First-principles data

Bi2FeScO6 (P4/mmm) by PBEsol (remark: without LO-TO splitting) → ω_max(Γ) 717 cm-1
NaCsF₂ (R-3m, no. 166) by PBE+D3(BJ) (remark: without LO-TO splitting) → ω_max(Γ) 266 cm-1
AgNb₃ (P2/m, no. 10) by PET-OMAD-S (machine-learned potential) (remark: without LO-TO splitting) → ω_max(Γ) 201 cm-1
GaZnInO4 (R3m) by PBEsol (remark: without LO-TO splitting) → ω_max(Γ) 626 cm-1
CoF₂ (P4₂/mnm, no. 136), +0.8% (001) biaxial strain by SevenNet-l3i5 (machine-learned potential) (remark: without LO-TO splitting) → ω_max(Γ) 439 cm-1
Mo₃W₄ (C2/m, no. 12) by EAM (force field) (remark: without LO-TO splitting) → ω_max(Γ) 253 cm-1
Hg₂SSe (Cm, no. 8) by Stillinger-Weber (force field) (remark: without LO-TO splitting) → ω_max(Γ) 342 cm-1
MoCrO₆ (P4mm, no. 99) by PET-OMat-S (machine-learned potential) (remark: without LO-TO splitting) → ω_max(Γ) 1022 cm-1